Simulation summary

Task: estimate the GGA-PBE result for RuNiSi<sub>4</sub> (No. 123) (remark: doubtful: it includes the strain energy of another functional's geometry).
Answer: energy of mixing from NiSi2 and RuSi2 in the Fm-3m structure -54.97 meV/atom